Crystal; Space group; System; Theory; Average transverse strain [%]
InGa2As2Sb; P3m1; +2.4% uniaxial strain along [1-100]; PBEsol; -0.625
LuY2Ni3Sb3; No. 156; ε_[11-20] = -1%, uniaxial; PBE; 0.261
TiRuIrAl; No. 99; ε_[001] = +1.5%, uniaxial; PBEsol; -0.372
copper indium selenide; No. 160; ε_[11-20] = +1%, uniaxial; PBEsol; -0.348
Zn2SSe; No. 160; ε_[0001] = -1.2%, uniaxial; PBEsol; 0.302
HfTiS4; No. 164; ε_[0001] = +1.2%, uniaxial; PBE+D3(BJ); -0.057
Ge2InSbTe5; No. 156; ε_[11-20] = -0.5%, uniaxial; rev-vdW-DF2; 0.180
Mg3Zn2O5; No. 166; ε_[1-100] = -2%, uniaxial; PBEsol; 0.509
LuGaO3; No. 194; ε_[1-100] = -2.4%, uniaxial; PBEsol; 0.827
smithsonite (zinc(II) carbonate); -; ε_[1-100] = +1.5%, uniaxial; PBEsol; -0.500
L1₁-ordered PtCu; -; ε_[0001] = +1%, uniaxial; PBE; -0.235
CdZn2S3; No. 156; ε_[11-20] = -1.5%, uniaxial; PBE; 0.429